First-principles data

Formula, Symmetry, Theory, Result
ordered Mg0.5Hg0.5Te0.25Se0.75, R3m, GGA-PBE, enthalpy of formation -0.71 eV per atom
Sr2Zr2Ni3O8, I4/mmm, GGA-PBEsol, V/N 12.5 Å³ per atom
ordered In0.5Al0.5P0.5Sb0.5, P-4m2, WC, enthalpy of formation -0.18 eV per atom
Rb3TaO8, I-42m, HSE06@PBE, theoretical band gap 5.85 eV